- YAg3B (Pm-3m): LDA formation energy from the elements 0.06 eV atom⁻¹